amorphous HfO$_{2}$ with 6.7 OH per 100 Å² of surface, reaction [C2H4S2]H* + Hf(NMe2)4 → [C2H4S2]Hf(NMe2)3* + HNMe2 (Hf(NMe2)4 = tetrakis(dimethylamido)hafnium) at a full inhibitor layer of 1,2-ethanedithiol (bound by ethanedithiol + OH* → C2H5S2* + H2O; 3.3 per nm²), less one molecule per cell,, simulation cell cross-section 1.19 nm² by r²SCAN+rVV10 (remark: one patch of a glass that a learned potential made) => atoms-in-molecules (AIM) charge of the reacting S atom at the transition state -0.38 e, atoms-in-molecules (AIM) charge of the reacting H atom at the transition state 0.25 e, atoms-in-molecules (AIM) charge of the reacting Hf atom at the transition state 2.42 e, atoms-in-molecules (AIM) charge of the reacting N atom at the transition state -1.23 e
clean Ru(0001) surface, reaction C8H17S* + H2O → OctSH + OH* at a full inhibitor layer of 1-octanethiol (bound by OctSH → C8H17S* + ½ H2; 5.7 per nm²), simulation cell cross-section 1.57 nm² by r²SCAN+rVV10 => atoms-in-molecules (AIM) charge of the reacting S atom at the transition state -0.18 e, atoms-in-molecules (AIM) charge of the reacting O atom at the transition state -1.13 e, atoms-in-molecules (AIM) charge of the reacting H atom at the transition state 0.19 e
clean Cu(111) surface, reaction [C4H9S]* + CoCp(CO)2 → [C4H9S]Co(C5H5)(CO)* + CO (CoCp(CO)2 = dicarbonyl(cyclopentadienyl)cobalt) at a full inhibitor layer of butanethiol (bound by BuSH → C4H9S* + ½ H2; 6.1 per nm²), less one molecule per cell,, simulation cell cross-section 1.48 nm² by r²SCAN+rVV10 => atoms-in-molecules (AIM) charge of the reacting S atom at the transition state -0.41 e, atoms-in-molecules (AIM) charge of the reacting Co atom at the transition state 0.69 e, atoms-in-molecules (AIM) charge of the reacting C atom at the transition state 0.80 e
clean (100)-oriented TiN surface, reaction C2H5S* + H2 → C2H6S + H* at a full inhibitor layer of diethyl sulfide (bound by Et2S → C2H5S* + C2H5*; 2.2 per nm²), simulation cell cross-section 1.78 nm² by r²SCAN+rVV10 => atoms-in-molecules (AIM) charge of the reacting S atom at the transition state -0.28 e
NH$_{2}$/NH-terminated amorphous Si$_{3}$N$_{4}$ (4.3 NH$_{2}$/nm², 4.3 NH/nm²), reaction [C2H4S2]H* + Ru(EtCp)2 → [C2H4S2]Ru(EtCp)* + EtCpH (Ru(EtCp)2 = bis(ethylcyclopentadienyl)ruthenium) at a full inhibitor layer of 1,2-ethanedithiol (bound by ethanedithiol + NH2* → C2H5S2* + NH3; 3.4 per nm²), less one molecule per cell,, simulation cell cross-section 1.16 nm² by r²SCAN+rVV10 (remark: one patch of a glass that a learned potential made; the reference layer relaxed to a lower form; the slab has a lower form) => atoms-in-molecules (AIM) charge of the reacting S atom at the transition state -0.28 e, atoms-in-molecules (AIM) charge of the reacting H atom at the transition state 0.19 e, atoms-in-molecules (AIM) charge of the reacting Ru atom at the transition state 0.68 e, atoms-in-molecules (AIM) charge of the reacting C atom at the transition state -0.15 e